Computed values

[r²SCAN] cubic molybdenum silicide (Mo₃Si) (Pm-3n, no. 223), Ga solute, chemical potentials bounded by the elemental phases or spontaneous vacancy formation, competing compounds not considered (remark: this method missed its lab check; this route is in doubt): equilibrium E_a for Mo-vacancy-assisted diffusion from the ground-state site, Mo-rich = 6.60 eV, equilibrium activation energy for diffusion by the Mo vacancy mechanism, relative to its most stable site (Si-rich limit) = 4.40 eV